{"compound": "InTi₂BaO₆", "space_group": "Cm, no. 8", "method": "r2SCAN", "⟨d⟩ from the In site to its 6 NNs [Å]": 2.630}
{"compound": "InSbSe₄", "space_group": "C2/m, no. 12", "method": "rVV10", "⟨d⟩ from the In site to its 6 NNs [Å]": 2.822}